Calculated properties

r2SCAN predicts that SrLaAg2Bi2 (P-3m1, no. 164) has a lowest optical phonon at the zone centre (negative if imaginary) of 44.12 cm⁻¹.
r2SCAN predicts that Ta2WRu (Fm-3m, no. 225) has a calculated band gap of 0.00 eV.
PBEsol predicts that Hg5S3SeTe (Imm2, no. 44) has a shear modulus (Hill average) of 13.04 GPa, a Young's modulus (Hill average) of 36.19 GPa, a Poisson's ratio (Hill average) of 0.388, a longitudinal speed of sound in a polycrystal of 3.019 km/s, a transverse speed of sound in a polycrystal of 1.292 km/s and an elastic Debye temperature of 143.6 K.
r2SCAN predicts that HfNbC2 (R-3m) (+3% biaxial strain in the (11-20) plane, other dimensions held) (remark: doubtful: the average over energy may be far from the value at the Fermi level itself, and can even change the other way) has a density of states within about 0.2 eV of the Fermi level of 0.331 states/eV per atom.
PBEsol gives Mg4CuSi (I422) a formation energy of -0.09 eV/atom.
PBEsol gives MnNi7 (Fm-3m) (-2.25% biaxial strain in the (001) plane) (remark: without LO-TO splitting) a highest zone-center phonon frequency of 326 cm-1.
HSE06 gives TaCuAl (P4/nmm, no. 129) a calculated band gap of 0.00 eV.
HSE06 gives Ba3STe2 (I4/mmm, no. 139) a volume of 40.2 Å³/atom.
HSE06 predicts that AgScGa (P63/mmc, no. 194) has a volume of 18.7 Å³/atom.
PBEsol predicts that TaNb2TiC4 (P3m1, no. 156) has a calculated band gap of 0.00 eV.
PBEsol+DMFT gives ZrMn2O6 (P-31m, no. 162) (remark: not the ground state) a largest lasting moment of a d shell in the paramagnet of 2.922 μB and a largest instantaneous moment of a d shell of 3.124 μB.
HSE06 gives Zr3GeO8 (Pmmm) a lowest optical phonon at the zone centre (negative if imaginary) of 70.02 cm⁻¹.